First-principles data

Within r²SCAN-D4//ωB97X-D3(BJ), the gas-phase ion-pair formation e⁻ + AsH2(tBu) → AsH(tBu)⁺ (rearranged) + H⁻ + e⁻ (remark: not checked against measurements) is found to have a thermochemical threshold at 0 K of 10.06 eV.
Within B2GP-PLYP-D3(BJ)//ωB97X-D3(BJ), the gas-phase ion-pair formation e⁻ + Ga(vinyl)2 → Ga(vinyl)⁺ + C2H3⁻ + e⁻ (remark: not checked against measurements) is found to have a thermochemical threshold at 0 K of 9.05 eV.